First-principles data

Ru(0001) surface step CH3CH2OH(a) → CH3CHOH(a) + H(a) (1.9 MeCp/nm² preadsorbed), surface cell area 1.59 nm²; RPBE//rev-vdW-DF2; reverse activation barrier from the separately adsorbed products 0.84 eV
SiH2I2* → SiHI2* + H* on Si-terminated Mo3Si(110) with 8.9 Si/nm² preadsorbed, surface cell area 1.35 nm²; rev-vdW-DF2 (remark: this method missed its lab check on clean surfaces' barriers; an adsorbed state may be short-lived; DFT didn't follow the whole path); reverse activation barrier from the separately adsorbed products 1.13 eV